DFT results

Formula & Symmetry & System & Functional & Remark & Result \\
\hline
Y$_{3}$TlZnAsP$_{3}$ & #160 & - & PET-OMat-S (machine-learned potential) & - & incompressibility 40 GPa \\
(100)-oriented Pb$_{4}$Se$_{3}$Te surface & #12 & 21.4 Å thick & r2SCAN & - & calculated E$_{g}$ (direct) 0.849 eV \\
GeCr$_{2}$SiSe$_{6}$ & - & two-dimensional structure & r2SCAN & - & largest single-site spin moment (m$_{max}$) 2.973 μ_B \\
1T-HfS$_{2}$ & #164 & two-dimensional structure, layer count 2 & r2SCAN+D3(BJ) & - & effective mass of electrons 0.46 m_0 \\
Sn3SiGe4 & P3m1 & - & PBE & doubtful & density of states N(E) averaged over approximately E$_{F}$ ± 0.4 eV 0.163 states/eV per atom \\
Fe3CoNi2 & Pmmm & (110) surface, 6.2 Å film & PBE & - & density of states N(E) averaged over approximately E$_{F}$ ± 0.2 eV 1.061 states/eV per atom; spin polarization around the Fermi energy -71.74 %; largest single-site spin moment (m$_{max}$) 2.793 μ_B \\
SnGeS$_{2}$Se$_{2}$ & #11 & - & PBE+D3(BJ) & - & ΔH$_{f}$ -0.32 eV/atom \\
PbSnSSe & R3m & (11-20) surface, 6.3 Å film & HSE06@PBE & - & electron affinity (EA) 3.84 eV \\
SrHfO$_{3}$ & #63 & $\mathrm{N_{O}}$ defect (site 3 of 3), 8.33% N doping & PBEsol & - & total spin moment per cell 0.999 μ_B; largest single-site spin moment (m$_{max}$) 0.461 μ_B \\
(0001)-oriented trigonal Te surface & - & 17.9 Å thick & PBE & doubtful: it includes the strain energy of another functional's geometry & surface energy σ 0.28 J/m2 \\
Au$_{2}$InSnSb$_{2}$ & #160 & - & PBE & - & atomic volume 26.3 Å^3/atom \\
SnGeSi$_{6}$ & #111 & - & PBEsol & - & a-axis length 5.595 Å; lattice parameter c 5.600 Å \\
SnSi9 & Cm & - & GFN1-xTB (tight binding) & - & calculated HOMO-LUMO energy gap ΔE$_{HL}$ 0.127 eV \\
(110)-oriented half-Heusler LiCdAs surface & #216 & 4.5 Å thick & HSE06 & - & calculated energy gap 1.67 eV \\
ferroelectric LiTaO$_{3}$ & - & $\mathrm{Hg_{Li}}$ defect, 1 of 8 replaced & PBE & - & ΔE$_{sub}$ 5.96 eV \\
BiSbTe$_{3}$ & - & two-dimensional structure & PBE & - & electron affinity (EA) 4.48 eV \\